Calculated properties

[r2SCAN+rVV10 with HSE06 band edges] hexagonal WC (101̄0) contact to delafossite CuCrO₂ (11̄02) (remark: this method failed a lab check: a barrier's change between two metals on one substrate): electron Schottky barrier = 2.33 eV, hole Schottky barrier = 0.93 eV